According to HSE06, interstitial H in a-InGaZnO4 at a reduced density of 5.53 g/cm³ (sample #1, 168 atoms) (remark: a learned potential made the glass; not checked against measurements; the RPA puts such levels lower in energy) has a transition level below conduction band (+1/-1, between each charge's most stable site, counting only the hydride at -1) of -0.78 eV and a transition level below conduction band (+1/-1, between each charge's most stable site) of -0.35 eV.